First-principles data

Within MACE-MPA-0 (machine-learned potential), a neutral P antisite on the Se site (P_Se) in La₃PSe₂ (space group Immm) (30-atom supercell, elemental reference states) is found to have a formation energy E_f of 0.72 eV.
Cd incorporated on the Zn sublattice (Cd_Zn) (site 4 of 4) in Hg₃Zn₄Te₇ (space group Cm) (substituted fraction x = 1/12) was studied in r2SCAN+D4, where its ΔE_sub equals -0.04 eV.
Rh₃Sn (111) (space group Pm3̄m) (film 6.8 angstroms in thickness) was studied in r2SCAN, where its mean nearest-neighbour distance equals 2.692 Å, its height difference between the highest and lowest nuclei in the film equals 4.675 Å and its smallest interatomic separation equals 2.673 Å.
A neutral Si vacancy (site 2 of 4) in Co3Ni3Si4 (space group Pmm2) (30-atom cell, from the pure elements) was studied in PET-OMat-S (machine-learned potential), where its formation energy E_f equals 2.40 eV.
Within HISS, TaRu3Si2 (space group P4/mmm) (remark: doubtful: the average over energy may be far from the value at the Fermi level itself, and can even change the other way) is found to have an electronic DOS in a window of about ±0.4 eV centered on the Fermi energy of 0.386 states/eV per atom.
Within r2SCAN+D3(BJ), Ag₃VTe₄ (space group Pmn2₁) is found to have a calculated width of the largest electronic gap close to E_F of 0.241 eV and a calculated occupied-unoccupied gap of 0.241 eV.
Mg₂GaGe (space group P2₁/m) was studied in AM05 (remark: doubtful: it includes the strain energy of another functional's geometry), where its E_f equals -0.15 eV per atom.
Within SevenNet-0 (machine-learned potential), SrMg₂PtGa (100) (space group I4mm) (film 4.4 angstroms in thickness) is found to have a specific surface energy of 0.60 J/m².
Within LDA, a neutral Mn-on-Ca antisite in a sheet of Ca2MnBr6 (27-atom cell, from the pure elements) (remark: doubtful: it includes the strain energy of another functional's geometry) is found to have a formation energy E_f of 4.29 eV.
Within PBEsol, TiPdNiSn (space group F4̄3m) (remark: without LO-TO splitting) is found to have a maximum zone-center phonon frequency (no LO-TO splitting) of 194 1/cm.
Within AM05, titanium aluminide (010) (space group Pmma) (film 9.7 angstroms in thickness) is found to have an electronic DOS in a window of about ±0.2 eV centered on the Fermi energy of 1.195 states/eV per atom.
Within MACE-MPA-0 (machine-learned potential), ζ-Ti₄N₃ (112̄0) (film 7.4 angstroms in thickness) is found to have a specific surface energy of 2.44 J/m².
In₂S₅ (space group C2/m) was studied in MS-PBEl (remark: doubtful), where its hole effective mass m_h* harmonically averaged over directions equals 1.327 m0.
ScNbCo₂Sb₂ (010) (space group Pmn2₁) (film 8.4 angstroms in thickness) was studied in r2SCAN, where its calculated E_g equals 0.19 eV.
Within r2SCAN, CsAgZrF6 (space group P312) is found to have a calculated width of the largest electronic gap close to E_F of 3.946 eV and a calculated occupied-unoccupied gap of 3.946 eV.
A neutral Ga antisite on the In site (Ga_In) in In₂GaAl₃Sb₆ (space group Pmm2) (48-atom supercell, elemental reference states) was studied in PBEsol, where its formation energy E_f equals -0.10 eV.
ZrMo₃Hf₂Ta₂C₄N₄ (space group C2/m) was studied in PET-MAD-S 1.6 (machine-learned potential), where its bulk modulus equals 259 GPa.
Within BEEF-vdW, WPt₃Ni (space group C2/c) (remark: doubtful: it includes the strain energy of another functional's geometry) is found to have an E_f of -0.20 eV per atom.
Within r2SCAN, Ta4TiNb4 (space group Fmmm) is found to have an electronic DOS in a window of about ±0.4 eV centered on the Fermi energy of 1.388 states/eV per atom and a ΔH_mix relative to Ta₅Nb₄ (Fmmm) and Ti₅Nb₄ (Fmmm) of 10.51 meV/atom.
The (10-10) surface of CaCu2Ge (space group P63/mmc) (10.7 Å film) was studied in LDA, where its vacuum work function equals 3.56 eV.
Sn substituting for As in Y4AsSb3 (space group Cmmm) (1 in 4) was studied in r2SCAN, where its electronic DOS in a window of about ±0.4 eV centered on the Fermi energy equals 0.181 states/eV per atom.
Fe2GeSi (space group P4/mmm) was studied in PBEsol+DMFT, where its calculated E_g equals 0.00 eV.
Within r2SCAN, Sn₄GeTe₅ (100) (space group I4) (film 14.7 angstroms in thickness) is found to have a specific surface energy of 0.23 J/m².
Within AM05, Au₄CuGa (100) (space group Cmmm) (film 8.3 angstroms in thickness) is found to have a vacuum work function of 4.65 eV.